Simulation summary

compound  symmetry  system  method  remark  result
bixbyite In2O3  Ia-3  Se_O defect, 1 × 10²⁰ neutral defects per cubic centimeter  PBEsol (partly with r2SCAN force constants) + T-matrix and Boltzmann transport  the same calculation in r2SCAN missed its lab check  average defect scattering rate of 0.5 THz phonons from mass contrast alone 0.0052 ns⁻¹; average defect scattering rate of 1 THz phonons from mass contrast alone 0.085 ns⁻¹; average defect scattering rate of 1.5 THz phonons from mass contrast alone 0.47 ns⁻¹; average defect scattering rate of 2 THz phonons from mass contrast alone 1.8 ns⁻¹; average defect scattering rate of 3 THz phonons from mass contrast alone 6.5 ns⁻¹; average defect scattering rate of 4 THz phonons from mass contrast alone 11 ns⁻¹
zinc-blende Ge0.5Si0.5  -  Sb_Ge defect, ordered structure, +1 charge state, defect concentration 1×10²⁰ cm⁻³, electron-phonon scattering neglected  r2SCAN + T-matrix and Boltzmann transport  this method missed its lab check on dopants that give free carriers; the real, disordered material conducts heat much less well  average defect scattering rate of 0.5 THz phonons from mass contrast alone 0.0046 ns⁻¹; average defect scattering rate of 1 THz phonons from mass contrast alone 0.085 ns⁻¹; average defect scattering rate of 1.5 THz phonons from mass contrast alone 0.60 ns⁻¹; average defect scattering rate of 2 THz phonons from mass contrast alone 3.7 ns⁻¹; average defect scattering rate of 3 THz phonons from mass contrast alone 35 ns⁻¹; average defect scattering rate of 4 THz phonons from mass contrast alone 19 ns⁻¹
beta-Si3N4  P63/m  Al on Si's site, charge -1, no free-carrier scattering, 1e20 defects/cm³  HSE06 (partly with r2SCAN force constants) + T-matrix and Boltzmann transport  the same calculation in r2SCAN missed its lab check on dopants that give free carriers; this method makes the pure crystal's conductivity far too high  average defect scattering rate of 2 THz phonons from mass contrast alone 0.00020 ns⁻¹; average defect scattering rate of 3 THz phonons from mass contrast alone 0.0014 ns⁻¹; average defect scattering rate of 4 THz phonons from mass contrast alone 0.0034 ns⁻¹; average defect scattering rate of 6 THz phonons from mass contrast alone 0.023 ns⁻¹; average defect scattering rate of 8 THz phonons from mass contrast alone 0.086 ns⁻¹; average defect scattering rate of 12 THz phonons from mass contrast alone 0.12 ns⁻¹
cassiterite (SnO2)  -  W_Sn defect, q = +2, defect density 1×10²⁰ cm⁻³, without phonon-carrier scattering  r2SCAN + T-matrix and Boltzmann transport  this method missed its lab check on dopants that give free carriers; the change in the bonds probably reaches beyond the atoms calculated  average defect scattering rate of 1.5 THz phonons from mass contrast alone 0.31 ns⁻¹; average defect scattering rate of 2 THz phonons from mass contrast alone 1.4 ns⁻¹; average defect scattering rate of 3 THz phonons from mass contrast alone 20 ns⁻¹; average defect scattering rate of 4 THz phonons from mass contrast alone 18 ns⁻¹; average defect scattering rate of 6 THz phonons from mass contrast alone 14 ns⁻¹; average defect scattering rate of 8 THz phonons from mass contrast alone 11 ns⁻¹
ZnInGaO4  R3m  W_In defect, ordered structure, +3 charge state, defect concentration 1×10²⁰ cm⁻³, electron-phonon scattering neglected  PBEsol (partly with r2SCAN force constants) + T-matrix and Boltzmann transport  the same calculation in r2SCAN missed its lab check on dopants that give free carriers; the change in the bonds probably reaches beyond the atoms calculated; the real, disordered material conducts heat much less well  average defect scattering rate of 0.5 THz phonons from mass contrast alone 0.0062 ns⁻¹; average defect scattering rate of 1 THz phonons from mass contrast alone 0.11 ns⁻¹; average defect scattering rate of 1.5 THz phonons from mass contrast alone 0.81 ns⁻¹; average defect scattering rate of 2 THz phonons from mass contrast alone 11 ns⁻¹; average defect scattering rate of 3 THz phonons from mass contrast alone 16 ns⁻¹; average defect scattering rate of 4 THz phonons from mass contrast alone 21 ns⁻¹
wurtzite AlN  -  As_Al defect, q = +2, defect density 1×10²⁰ cm⁻³, without phonon-carrier scattering  HSE06 (partly with r2SCAN force constants) + T-matrix and Boltzmann transport  the same calculation in r2SCAN missed its lab check on dopants that give free carriers  average defect scattering rate of 2 THz phonons from mass contrast alone 0.44 ns⁻¹; average defect scattering rate of 3 THz phonons from mass contrast alone 3.0 ns⁻¹; average defect scattering rate of 4 THz phonons from mass contrast alone 15 ns⁻¹; average defect scattering rate of 6 THz phonons from mass contrast alone 170 ns⁻¹; average defect scattering rate of 8 THz phonons from mass contrast alone 60 ns⁻¹; average defect scattering rate of 12 THz phonons from mass contrast alone 56 ns⁻¹
wurtzite InN  P63mc  As_In defect, q = +2, defect density 1×10²⁰ cm⁻³, without phonon-carrier scattering  HSE06 (partly with r2SCAN force constants) + T-matrix and Boltzmann transport  the same calculation in r2SCAN missed its lab check on dopants that give free carriers  average defect scattering rate of 0.5 THz phonons from mass contrast alone 0.0021 ns⁻¹; average defect scattering rate of 1 THz phonons from mass contrast alone 0.034 ns⁻¹; average defect scattering rate of 1.5 THz phonons from mass contrast alone 0.18 ns⁻¹; average defect scattering rate of 2 THz phonons from mass contrast alone 0.59 ns⁻¹; average defect scattering rate of 3 THz phonons from mass contrast alone 6.8 ns⁻¹; average defect scattering rate of 4 THz phonons from mass contrast alone 16 ns⁻¹
cubic AlAs  -  Sb_Al defect, 1 × 10²⁰ neutral defects per cubic centimeter  PBEsol (partly with r2SCAN force constants) + T-matrix and Boltzmann transport  the same calculation in r2SCAN missed its lab check; from a small supercell, whose images affect the defect strongly  average defect scattering rate of 0.5 THz phonons from mass contrast alone 0.034 ns⁻¹; average defect scattering rate of 1 THz phonons from mass contrast alone 0.81 ns⁻¹; average defect scattering rate of 1.5 THz phonons from mass contrast alone 10 ns⁻¹; average defect scattering rate of 2 THz phonons from mass contrast alone 85 ns⁻¹; average defect scattering rate of 3 THz phonons from mass contrast alone 28 ns⁻¹; average defect scattering rate of 4 THz phonons from mass contrast alone 24 ns⁻¹
zinc-blende GaAs  F-43m  Mg_Ga defect, q = -1, defect density 1×10²⁰ cm⁻³, without phonon-carrier scattering  PBEsol (partly with r2SCAN force constants) + T-matrix and Boltzmann transport  the same calculation in r2SCAN missed its lab check on dopants that give free carriers  average defect scattering rate of 0.5 THz phonons from mass contrast alone 0.0057 ns⁻¹; average defect scattering rate of 1 THz phonons from mass contrast alone 0.11 ns⁻¹; average defect scattering rate of 1.5 THz phonons from mass contrast alone 0.79 ns⁻¹; average defect scattering rate of 2 THz phonons from mass contrast alone 4.8 ns⁻¹; average defect scattering rate of 3 THz phonons from mass contrast alone 28 ns⁻¹; average defect scattering rate of 4 THz phonons from mass contrast alone 4.6 ns⁻¹
3C-SiC  F-43m  Bi_C defect, q = +1, defect density 1×10²⁰ cm⁻³, without phonon-carrier scattering  HSE06 (partly with r2SCAN force constants) + T-matrix and Boltzmann transport  the same calculation in r2SCAN missed its lab check on dopants that give free carriers  average defect scattering rate of 2 THz phonons from mass contrast alone 5.7 ns⁻¹; average defect scattering rate of 3 THz phonons from mass contrast alone 90 ns⁻¹; average defect scattering rate of 4 THz phonons from mass contrast alone 930 ns⁻¹; average defect scattering rate of 6 THz phonons from mass contrast alone 120 ns⁻¹; average defect scattering rate of 8 THz phonons from mass contrast alone 64 ns⁻¹; average defect scattering rate of 12 THz phonons from mass contrast alone 79 ns⁻¹
MgO  Fm-3m  Nb on Mg's site, charge +3, no free-carrier scattering, 1e20 defects/cm³  HSE06 (partly with r2SCAN force constants) + T-matrix and Boltzmann transport  the same calculation in r2SCAN missed its lab check on dopants that give free carriers  average defect scattering rate of 2 THz phonons from mass contrast alone 1.0 ns⁻¹; average defect scattering rate of 3 THz phonons from mass contrast alone 9.8 ns⁻¹; average defect scattering rate of 4 THz phonons from mass contrast alone 100 ns⁻¹; average defect scattering rate of 6 THz phonons from mass contrast alone 100 ns⁻¹; average defect scattering rate of 8 THz phonons from mass contrast alone 31 ns⁻¹; average defect scattering rate of 12 THz phonons from mass contrast alone 20 ns⁻¹
alpha-Al2O3  R-3c  Mn on Al's site, charge -1, 5 unpaired electrons, no free-carrier scattering, 1e20 defects/cm³  r2SCAN + T-matrix and Boltzmann transport  this method missed its lab check on dopants that give free carriers; leaves out scattering by the defect's spin or reorientation  average defect scattering rate of 2 THz phonons from mass contrast alone 0.083 ns⁻¹; average defect scattering rate of 3 THz phonons from mass contrast alone 0.51 ns⁻¹; average defect scattering rate of 4 THz phonons from mass contrast alone 2.2 ns⁻¹; average defect scattering rate of 6 THz phonons from mass contrast alone 36 ns⁻¹; average defect scattering rate of 8 THz phonons from mass contrast alone 71 ns⁻¹; average defect scattering rate of 12 THz phonons from mass contrast alone 33 ns⁻¹
diamond (C)  -  Y_C defect, charge 0, 1 unpaired e⁻, defect conc. 1E20/cm³  r2SCAN + T-matrix and Boltzmann transport  this method missed its lab check; leaves out scattering by the defect's spin or reorientation; rough, as a distortion around the defect is nearly unstable  average defect scattering rate of 4 THz phonons from mass contrast alone 2.7 ns⁻¹; average defect scattering rate of 6 THz phonons from mass contrast alone 29 ns⁻¹; average defect scattering rate of 8 THz phonons from mass contrast alone 410 ns⁻¹; average defect scattering rate of 12 THz phonons from mass contrast alone 160 ns⁻¹; average defect scattering rate of 16 THz phonons from mass contrast alone 67 ns⁻¹; average defect scattering rate of 24 THz phonons from mass contrast alone 76 ns⁻¹
wurtzite ZnO  P63mc  Cd on Zn's site, neutral, 1e20 defects/cm³  r2SCAN + T-matrix and Boltzmann transport  this method missed its lab check  average defect scattering rate of 1.5 THz phonons from mass contrast alone 0.70 ns⁻¹; average defect scattering rate of 2 THz phonons from mass contrast alone 3.5 ns⁻¹; average defect scattering rate of 3 THz phonons from mass contrast alone 20 ns⁻¹; average defect scattering rate of 4 THz phonons from mass contrast alone 15 ns⁻¹
wurtzite GaN  -  K_Ga defect, q = -2, defect density 1×10²⁰ cm⁻³, without phonon-carrier scattering  PBEsol (partly with r2SCAN force constants) + T-matrix and Boltzmann transport  the same calculation in r2SCAN missed its lab check on dopants that give free carriers  average defect scattering rate of 1 THz phonons from mass contrast alone 0.0092 ns⁻¹; average defect scattering rate of 1.5 THz phonons from mass contrast alone 0.046 ns⁻¹; average defect scattering rate of 2 THz phonons from mass contrast alone 0.15 ns⁻¹; average defect scattering rate of 3 THz phonons from mass contrast alone 0.79 ns⁻¹; average defect scattering rate of 4 THz phonons from mass contrast alone 3.5 ns⁻¹; average defect scattering rate of 6 THz phonons from mass contrast alone 26 ns⁻¹
diamond-cubic Ge  Fd-3m  Sn_Ge defect, 1 × 10²⁰ neutral defects per cubic centimeter  r2SCAN + T-matrix and Boltzmann transport  this method missed its lab check  average defect scattering rate of 0.5 THz phonons from mass contrast alone 0.0045 ns⁻¹; average defect scattering rate of 1 THz phonons from mass contrast alone 0.090 ns⁻¹; average defect scattering rate of 1.5 THz phonons from mass contrast alone 0.79 ns⁻¹; average defect scattering rate of 2 THz phonons from mass contrast alone 8.2 ns⁻¹; average defect scattering rate of 3 THz phonons from mass contrast alone 8.0 ns⁻¹; average defect scattering rate of 4 THz phonons from mass contrast alone 2.8 ns⁻¹